According to r²SCAN, Nb6MoRu3 (P21/m, monoclinic) has a nearest-neighbour Nb–Ru distance of 2.69 Å, a first-neighbor distance r(Nb–Nb) of 2.73 Å and a nearest-neighbour Nb–Mo distance of 2.75 Å.

According to r²SCAN, Sr2Pd5As4 (Fmmm) has a nearest-neighbour Pd–As distance of 2.49 Å and a nearest-neighbour Sr–As distance of 3.38 Å.

According to r²SCAN, PaPuN2Se (I4mm, tetragonal) has a nearest-neighbour Pa–N distance of 2.20 Å, a nearest-neighbour Pu–N distance of 2.34 Å and a nearest-neighbour Pu–Se distance of 3.33 Å.

According to r²SCAN, KTlSnF6 (P-31c, trigonal) has a nearest-neighbour Sn–F distance of 1.98 Å, a nearest-neighbour K–F distance of 2.68 Å and a nearest-neighbour Tl–F distance of 2.78 Å.